Calculated properties

* WVC2 (space group P-6): optB86b-vdW volume 10.6 Å^3/atom
* ordered In0.5Al0.5Te (space group I4/mcm): DFT-PBEsol volume 28.9 Å^3/atom
* Ti2VCN2 (space group Imm2): HSE03 calculated energy gap 0.00 eV
* Hf2CS (space group R3m): SevenNet-l3i5 (machine-learned potential) (remark: without LO-TO splitting) highest-frequency Γ mode without LO–TO splitting 614 cm^-1
* ordered In0.6Al0.4P0.4Sb0.6 (space group R3m): PBEsol0 calculated energy gap 1.00 eV
* ordered Rb0.75K0.25I (space group Cmmm), biaxially strained by -3% in the (001) plane: r2SCANh calculated energy gap 5.02 eV
* YAlC (space group Cmcm): PET-OMat-S (machine-learned potential) (remark: without LO-TO splitting) highest-frequency Γ mode without LO–TO splitting 580 cm^-1
* Ni2AuCd (space group P4/mmm): HSE12s mean density of states in a window of roughly ±0.2 eV centred on E_F 0.300 states/eV per atom, mean Fermi velocity ⟨v_F⟩ 6.436 10⁵ m/s
* ordered CdS0.2Se0.6Te0.2 (space group R3m): SevenNet-l3i5 (machine-learned potential) bulk modulus B 43 GPa
* α-FeSi2, biaxially strained by -2.4% in the (001) plane: PBEsol+DMFT maximum long-time d-shell magnetic moment in the paramagnetic phase 0.130 μB, largest instantaneous d-shell magnetic moment 1.546 μB, quasiparticle mass enhancement 1/Z 1.259
* Cd3PBrI2 (space group Pm), constrained to the Cd3PClI2 lattice: MS-PBEl calculated energy gap 1.62 eV
* wurtz-stannite Ag2CdSiS4, +2.4% [010]/[100] shear strain: DFT-PBEsol strain energy 0.614 meV atom⁻¹, shearing stress 0.381 GPa
* Heusler Co2MnGa, ε = +4.5% along [111], all other strain components zero: DFT-r2SCAN mean distance to the closest neighbouring atom 2.470 Å, min. Ga–1NN distance 2.469 Å, maximum first-shell bond length around gallium 2.573 Å
* K2YBiSe2S2 (space group P2/m): DFT-r2SCAN D_calc 4.389 g/cm3, mean distance to the closest neighbouring atom 2.933 Å, lattice parameter a 7.256 Å, unit cell dimension b 4.153 Å, cell parameter along the c axis 7.876 Å, conventional-cell β 107.5 degrees
* ordered CaS0.75Se0.25 (space group P4/mmm), P = 0.5 GPa: PET-MAD-S 1.6 (machine-learned potential) volume 23.8 Å^3/atom
* Zn7Se2Te5 (space group C2/m): DFT-HSE06 (remark: doubtful: it includes the strain energy of another functional's geometry) formation enthalpy -0.37 eV per atom
* CuNi3 (space group Fmmm): r2SCAN+rVV10 net magnetization 0.48 μB per atom
* TaMnRu2 (space group P4/mmm): PBEsol+SOC net magnetization 0.95 μB per atom
* MgPb2I6 (space group C2/m): HSE06+D3(BJ) volume 38.0 Å^3/atom
* Sr2CaO3 (space group P-3m1): DFT-PBEsol bulk modulus B 100 GPa
* RbNa2TaSe4 (space group I-42m), P = 4 GPa: DFT-r2SCAN ε_s 9.2
* In4Al2NAs5 (space group Pm), constrained to the In4Al2NP5 lattice: DFT-r2SCAN frequency of the lowest Γ-point optical mode (negative values denote imaginary frequencies) 29.97 cm^-1
* thortveitite-type In2Si2O7: DFT-PBEsol Voigt–Reuss–Hill shear modulus 63.28 GPa, E_VRH 167.9 GPa, Poisson's ratio (Hill) 0.327, polycrystalline longitudinal sound velocity 7.027 km/s, v_t (polycrystal) 3.564 km/s, Debye temperature from elastic constants 518.7 K
* SnPb2O4 (space group P1), biaxially strained by +1.5% in the (001) plane: rVV10 strain energy 2.114 meV atom⁻¹, mean in-plane stress σ_∥ (positive = tensile) 1.228 GPa